Calculated properties

| crystal | space group | case | theory | remark | result |
|---|---|---|---|---|---|
| Ga4PAs2Sb | Cm | (010) surface, 4.1 Å film | r²SCAN | - | VBM depth below vacuum 5.5 eV |
| ordered Hf0.5Zr0.5O2 | I41/a | - | GGA-PBEsol | - | average electron effective mass 0.80 m_0 |
| ordered Sn0.5Ge0.5S | Pmc21 | - | rev-vdW-DF2 | - | length of lattice vector a 3.842 Å; unit-cell edge length b 4.333 Å; lattice parameter c 10.92 Å; D_calc 4.668 g cm⁻³; mean nearest-neighbour (NN) spacing 2.498 Å; average layer spacing d_avg 5.459 Å |
| ordered In0.5Ga0.5As0.5P0.5 | I212121 | - | PET-OMat-S (machine-learned potential) | - | ω_max(Γ) of the simulation cell 319.7 1/cm; ΔE_mix vs. P-4m2 InGaAs2 and P-4m2 InGaP2 3.928 meV/atom |
| CuPt-ordered Ga0.5Al0.5As | R3m | neutral vacant Al site (Va(Al)), supercell of 28 atoms | GGA-PBEsol | doubtful: the moment doesn't fit the electron count, so bands are partly filled on this k-mesh | total spin moment per cell 0.628 μB; maximum spin magnetic moment on a single atom 0.042 μB |
| Ti2WSi5Ge | C2 | - | PBEsol+SOC | - | electronic density of states near the Fermi level (within about 0.4 eV) 0.308 states/eV per atom |
| In2S3 | R-3c | (0001) surface, 5.9 Å film | RPBE | - | CBM depth below vacuum 4.3 eV |
| rutile GeO2(001) surface | - | 8.7 Å thick layer | PBE+D3(BJ) | - | VBM depth below vacuum 7.0 eV |